Computed values

AlN(0001), with NH2 on three in four of the top Al atoms and NH3 on the rest, carrying the product of N-H* + Ru(cymene)(chd) → N-Ru(cymene)(chd·H)*, reaction Ru(cymene)(chd·H)* + H2 → RuH(cymene)* + chd·H2, 1.00 nm² cell by r2SCAN+rVV10 (remark: the polar slab has an unscreened field; the precursor's own reaction is doubtful) => length of the new Ru-H bond in the product 1.60 angstrom
amorphous Ta2O5 with 4.7 OH per nm², carrying the product of Ru(chd)(CO)3 → Ru(chd)(CO)2* + CO, reaction Ru(chd)(CO)2* + H2 → Ru(chd)(CO)(H2)* + CO, 1.27 nm² cell by r2SCAN+rVV10 (remark: one patch of a glass that a learned potential made; the precursor's own reaction is doubtful; the slab has a lower form) => length of the new Ru-H bond in the product 1.70 angstrom
wurtzite CoO(0001) with 5.7 bridging OH per nm² (a model of cobalt's native oxide), carrying the product of Ru(EtCp)2 → C14H17Ru* + H* (by C-H scission, and then H2O leaves to the gas, taking the surface's OH with it), reaction Ru(EtCp)(C7H8)* + H2 → RuH(C7H8)* + EtCpH, 1.40 nm² supercell by r2SCAN+rVV10 (remark: other bonds change too; the precursor's own reaction is doubtful) => length of the new Ru-H bond in the product 1.79 angstrom
Cu2O(100) with 5.6 bridging OH per nm² (a model of copper's native oxide), carrying the product of O-H* + Ru(dmpd)2 → O-Ru(dmpd)* + Hdmpd, reaction Ru(dmpd)* + H2 → RuH* + Hdmpd, 1.43 nm² supercell by r2SCAN+rVV10 (remark: the precursor's own reaction is doubtful; the reference surface relaxed to a lower form) => length of the new Ru-H bond in the product 1.59 angstrom
amorphous Si3N4 with 4.3 NH2 and 4.3 NH per nm², carrying the product of N-H* + Ru(dmpd)2 → N-Ru(dmpd)* + Hdmpd, reaction Ru(dmpd)* + H2 → RuH* + Hdmpd, 1.16 nm² supercell by r2SCAN+rVV10 (remark: its edge-sharing tetrahedra may be unusually reactive; one patch of a glass that a learned potential made; the precursor's own reaction is doubtful; the slab has a lower form) => length of the new Ru-H bond in the product 1.62 angstrom
amorphous SiO2 surface with 4.1 OH per nm², after Ru(cymene)(chd) adsorption via H transfer from O-H* to chd, giving O-Ru(cymene)(chd·H)*, reaction Ru(cymene)(chd·H)* + H2 → Ru(chd·H)(H2)* + cymene (with further changes of bonds), 1.45 nm² supercell by r2SCAN+rVV10 (remark: one patch of a glass that a learned potential made; other bonds change too; the precursor's own reaction is doubtful; the slab has a lower form) => length of the new Ru-H bond in the product 1.74 angstrom